Computed values

wurtzite beryllium oxide (P6_3mc), substitutional bromine impurity at the oxygen site / DD-RSH-CAM / nearest-neighbor Br-Be distance (charge state +1) 2.05 Å / off-center distance of the Br dopant, charge state +1 0.05 Å / nearest-neighbor Br-Be distance (charge state -1) 2.04 Å / off-center distance of the Br dopant, charge state -1 0.06 Å